DFT (PBEsol) run on orthorhombic HgMn3S4 in Pmm2, in the unit cell of Cd3HgS4 finished: magnetic moment per atom = 1.87 Bohr magnetons per atom
HSE06@PBE run on tetragonal ZnPbSe2 in I-42d finished: calculated lowest direct band-gap energy E_dir = 1.868 eV
rigid-ion Morse (force field) run on orthorhombic NiGd2SrO5 in Immm finished: bulk modulus B0 = 107 GPa
evGW0@r²SCAN run on CaNa2I4 in C2/m finished: calculated energy gap = 6.14 eV
SCAN+rVV10 run on orthorhombic LiPt in Pmmn finished: formation energy from the elements = -0.49 eV/atom
MS-B86bl run on tetragonal In3BSb4 in P4/mmm finished: V/N = 26.2 Å^3/atom
PET-OMat-S (machine-learned potential) run on cubic CuCo4Ta in F-43m, (001) biaxial strain, ε = +4.5% finished: V/N = 12.5 Å^3/atom
rSCAN run on orthorhombic AlPtCo5W in Amm2 finished: magnetic moment per atom = 0.58 Bohr magnetons per atom
hybrid DFT (HSE06) run on Mg6S4SeTe in Cm finished: calculated energy gap = 2.73 eV
DFT (r2SCAN) run on tetragonal ZrYGe in P4/nmm finished: c33 = 177.3 GPa, c44 = 54.51 GPa, isotropic Poisson ratio (VRH) = 0.262, longitudinal sound speed in the polycrystalline material = 5.026 km/s, polycrystalline transverse sound velocity = 2.854 km/s, θD from elastic constants = 331.1 K
DFT (PBEsol) run on monoclinic SnNiCu4 in C2 finished: average DOS within approximately ±0.2 eV of the Fermi level = 0.397 states/eV per atom
DFT (r2SCAN) run on Ag3ReF7 in Cm (remark: doubtful: it includes the strain energy of another functional's geometry) finished: formation energy from the elements = -1.66 eV/atom
EAM (force field) run on tetragonal AlNi4Zr5 in P4/m, ε_[110] = +0.8%, uniaxial finished: strain energy per atom = 0.132 meV per atom, tension-positive uniaxial stress = 0.353 GPa
DFT (r2SCAN) run on PbZrSe3 in Pnma finished: V/N = 28.0 Å^3/atom
DFT (PBEsol) run on AlNbRu4Co2 in Pmm2 finished: V/N = 13.1 Å^3/atom
DFT (PBEsol) run on K2BaSnI6 in R3, at 1 GPa (remark: doubtful) finished: harmonic mean of the directional hole effective masses = 1.978 m0